- bare Ru(0001), reaction Hf(NEtMe)4 → C12H31HfN4* + H* (by C-H scission; Hf(NEtMe)4 = tetrakis(ethylmethylamido)hafnium) at a full inhibitor layer of acetylacetone (enol) (bound by Hacac → C5H7O2* + ½ H2; 2.5 per nm²), 1.57 nm² cell: r2SCAN+rVV10 (remark: an unconfirmed saddle; the inhibitors move aside, over an unknown barrier) transition-state Bader charge of the reacting Ru atom 0.02 e, transition-state Bader charge of the reacting C atom 0.64 e, transition-state Bader charge of the reacting H atom -0.21 e